Simulation summary

Crystal & Space group & System & Functional & Remark & Result \\
\hline
1T-tantalum diselenide & P-3m1 & - & BEEF-vdW & - & density of states within about 0.2 eV of the Fermi level 0.563 states/eV per atom; mean Fermi velocity 4.741 10⁵ m/s; shear modulus (Hill average) 16.74 GPa; Young's modulus (Hill average) 39.17 GPa; elastic constant C11 116.1 GPa; elastic constant C12 18.31 GPa \\
Hf$_{5}$MoCo$_{4}$ & P4/mmm & - & PBEsol+SOC & - & density of states within about 0.2 eV of the Fermi level 0.908 states/eV per atom; largest spin moment on one atom 0.828 μB; largest orbital moment on one atom, in size 0.059 μB \\
TiNi$_{4}$In$_{3}$ & I4/mmm & - & r2SCAN-L & - & density of states within about 0.2 eV of the Fermi level 0.433 states/eV per atom \\
rock-salt scandium phosphide & Fm-3m & - & hybrid DFT (HSE06) & - & density of states within about 0.2 eV of the Fermi level 0.081 states/eV per atom \\
RhNi6Ag & P4/mmm & - & DFT (PBEsol) & - & density of states within about 0.2 eV of the Fermi level 1.408 states/eV per atom; spin polarisation near the Fermi level -55.76 %; largest spin moment on one atom 0.787 μB \\
GdAg$_{2}$In & Fm-3m & [110], [001] shear strain component = +2.25% & hybrid DFT (HSE06) & - & density of states within about 0.2 eV of the Fermi level 0.278 states/eV per atom; spin polarisation near the Fermi level -15.38 %; largest spin moment on one atom 7.118 μB \\
Ti$_{5}$Co$_{3}$ & P4/mmm & at a pressure of 9 GPa & DFT (PBEsol) & - & density of states within about 0.2 eV of the Fermi level 0.859 states/eV per atom; spin polarisation near the Fermi level 0.57 %; largest spin moment on one atom 0.296 μB \\
LaLuCu$_{2}$O$_{5}$ & Cm & +3.6% [010] uniaxial strain, lateral dimensions fixed & DFT (PBEsol) & - & density of states within about 0.2 eV of the Fermi level 0.309 states/eV per atom; energy relative to the unstrained cell 11.90 meV/atom; uniaxial stress, positive in tension 8.374 GPa \\
ordered Zr$_{1.5}$Ti$_{1.5}$Pb & P-6m2 & - & hybrid DFT (HSE06) & - & density of states within about 0.2 eV of the Fermi level 0.682 states/eV per atom \\
Pt$_{2}$Ga & P6$_{3}$/mmc & - & DFT (LDA) & - & density of states within about 0.2 eV of the Fermi level 0.320 states/eV per atom \\
ikunolite (Bi4S3) & R-3m & - & LAK & doubtful: it relaxed to a cell whose proportions differ from the given one's by over 8% & density of states within about 0.2 eV of the Fermi level 0.137 states/eV per atom \\
L12 TaCo$_{3}$ & - & +3% [111] uniaxial strain, lateral dimensions fixed & rMS-RPBEl & - & density of states within about 0.2 eV of the Fermi level 0.687 states/eV per atom; mean Fermi velocity 2.905 10⁵ m/s; energy relative to the unstrained cell 15.69 meV/atom; uniaxial stress, positive in tension 14.11 GPa \\
Hg2PoTe & P4/mmm & +3% uniaxial strain along [110] & DFT (r2SCAN) & - & density of states within about 0.2 eV of the Fermi level 0.597 states/eV per atom; mean Fermi velocity 7.379 10⁵ m/s; uniaxial stress, positive in tension 1.619 GPa \\
V3Rh3Co2 & Immm & at 12 GPa & N12 & - & density of states within about 0.2 eV of the Fermi level 1.134 states/eV per atom; spin polarisation near the Fermi level -1.52 %; largest spin moment on one atom 0.343 μB \\
Au$_{4}$Ag$_{2}$Li$_{3}$ & C2/m & - & hybrid DFT (HSE06) & - & density of states within about 0.2 eV of the Fermi level 0.221 states/eV per atom \\
La2Cu2AlInGa4 & Pmm2, #25 & (100)-plane biaxial strain: +1.5% & mBEEF & doubtful: the cell isn't fully relaxed & density of states within about 0.2 eV of the Fermi level 0.281 states/eV per atom; energy relative to the unstrained cell 5.507 meV/atom; mean in-plane stress, positive in tension 2.395 GPa \\
Hf2Ir2Co2InGa & P-4m2 & +2% biaxial strain in the (001) plane & r2SCAN+rVV10 & - & density of states within about 0.2 eV of the Fermi level 0.593 states/eV per atom \\
RhCo$_{6}$ & C2/m & biaxial ε$_{∥}$ = +1.5%, (001) plane & DFT (PBEsol) & - & density of states within about 0.2 eV of the Fermi level 1.250 states/eV per atom; spin polarisation near the Fermi level -55.78 %; largest spin moment on one atom 1.703 μB; energy relative to the unstrained cell 6.298 meV/atom; mean in-plane stress, positive in tension 6.267 GPa \\
MnWCo3 & Cc & on the lattice of TaWCo3 & GAM & - & density of states within about 0.2 eV of the Fermi level 1.347 states/eV per atom; spin polarisation near the Fermi level -49.88 %; largest spin moment on one atom 3.534 μB \\
MgPd5Al4 & P4/mmm & -3% biaxial strain in the (100) plane, other dimensions held & DFT (r2SCAN) & - & density of states within about 0.2 eV of the Fermi level 0.312 states/eV per atom; mean in-plane stress, positive in tension -11.00 GPa \\
Hf$_{5}$In$_{2}$Sn & I4/mmm & - & OFR2 & - & density of states within about 0.2 eV of the Fermi level 0.763 states/eV per atom \\
VHfSe3Te & Pm & - & rev-vdW-DF2 & - & density of states within about 0.2 eV of the Fermi level 0.525 states/eV per atom; largest spin moment on one atom 1.298 μB \\
Ti$_{2}$RhAl$_{2}$ & R3m & - & EV93 & - & density of states within about 0.2 eV of the Fermi level 0.872 states/eV per atom \\
Ru$_{4}$CuNi & P3m1 & - & DFT (PBEsol) & - & density of states within about 0.2 eV of the Fermi level 0.981 states/eV per atom \\